Calculated properties

SnGe9 (Imm2, No. 44); GFN1-xTB (tight binding); bulk modulus: 69 GPa